Simulation summary

According to transition-state theory on PBEsol with r2SCAN+rVV10's prefactor, a single Co adatom on Cu(111) under 1.5% of biaxial tension (remark: not checked against measurements; only a scale, as the barrier is under 3 kT) has a Γ_hop per path in the easiest direction at 25 °C of 2.5e+11 s⁻¹, a Γ_hop per path in the easiest direction at 100 °C of 3.9e+11 s⁻¹, a Γ_hop per path in the easiest direction at 250 °C of 6.3e+11 s⁻¹ and a Γ_hop per path in the easiest direction at 400 °C of 8.3e+11 s⁻¹. According to transition-state theory on PBEsol with r2SCAN+rVV10's prefactor, C/Ru(0001) (single adatom) (remark: the same calculation in r2SCAN+rVV10 missed its lab check on barriers) has a Γ_hop per path in the easiest direction at 25 °C of 0.30 s⁻¹, a Γ_hop per path in the easiest direction at 100 °C of 160 s⁻¹, a Γ_hop per path in the easiest direction at 250 °C of 210000 s⁻¹ and a Γ_hop per path in the easiest direction at 400 °C of 1.1e+07 s⁻¹.